Simulation summary

At the PET-MAD-S 1.6 (machine-learned potential) level, RuCoPtSi<sub>6</sub> (ruthenium cobalt platinum silicide) (No. 44) (+0.75% biaxial strain in the (100) plane) (remark: doubtful: it relaxed to a cell whose proportions differ from the given one's by over 8%) shows an energy relative to the unstrained cell of 0.709 meV/atom and a mean in-plane stress, positive in tension of 1.099 GPa.
At the r²SCAN+rVV10 level, the molybdenum rhenium selenide Mo3ReSe8 (Pmm2) (lattice parameters set to Mo3ReS8 values) shows a calculated band gap of 0.00 eV.
At the HSE06@PBE level, a sheet of SnPtS4 (+2.4% biaxial strain in its plane) shows an ionization energy of 6.82 eV.
According to PW91, BeSiN2 (P-6m2) has a density of states within about 0.2 eV of the Fermi level of 0.122 states/eV per atom.